Simulation summary

- TiMo<sub>3</sub> (Cmcm), on the lattice of TiV3: PBEsol calculated energy band gap 0.00 eV
- Ta2Si3C4Ge (I-4m2), -4.5% biaxial strain in the (110) plane, other dimensions held: LDA electronic density of states near the Fermi level (within about 0.2 eV) 0.518 states/eV per atom
- Ag<sub>2</sub>ZnSiS<sub>2</sub>TeSe (Cm): r²SCAN mean Te–neighbor distance (4 nearest neighbors) 2.686 Å, mean Se–neighbor distance (4 nearest neighbors) 2.521 Å
- C40 CrSi2 (P6222), -1% biaxial strain in the (0001) plane: DD-r2SCANH calculated energy band gap 0.85 eV [experimental value: unstrained CrSi2 (C40 hexagonal, P6222): band gap = 0.35 eV (indirect)]
- Ba<sub>2</sub>SrCa<sub>3</sub>As<sub>6</sub> (R32): LDA E<sub>form</sub> -1.12 eV/atom
- LaAuGa<sub>6</sub> (P4/mmm), +1% biaxial strain in the (100) plane: PBEsol atomic volume 19.4 Å³ per atom
- WMo<sub>2</sub>O<sub>8</sub> (P-3m1): PBEsol+DMFT calculated energy band gap 0.00 eV
- RuIrNiAl<sub>3</sub> (P3m1): LDA electronic density of states near the Fermi level (within about 0.2 eV) 0.438 states/eV per atom
- TiNi<sub>5</sub> (Cmmm): MEAM (force field) softest optical mode frequency at q = 0 (negative if unstable) 150.8 cm^-1
- TaGe<sub>2</sub> (I4/mmm): HISS+SOC softest optical mode frequency at q = 0 (negative if unstable) 170.9 cm^-1
- Mg<sub>2</sub>Cu<sub>2</sub>AsP (Imma): r²SCAN atomic volume 15.7 Å³ per atom
- Cu<sub>2</sub>In<sub>4</sub>SbPSe<sub>4</sub> (C222): r²SCAN atomic volume 26.4 Å³ per atom
- NaYAs<sub>2</sub>O<sub>7</sub> (C2), -1% uniaxial strain along [100]: HSE06 calculated energy band gap 5.83 eV
- YbPdCu<sub>4</sub> (F-43m): r²SCAN (remark: doubtful: two programs disagree under PBEsol) electronic density of states near the Fermi level (within about 0.2 eV) 1.100 states/eV per atom
- Zr2HfNbSe8 (C2/m): optPBE-vdW electronic density of states near the Fermi level (within about 0.4 eV) 0.365 states/eV per atom
- GaAl2P2As (I-4m2): PBEsol E<sub>form</sub> -0.46 eV/atom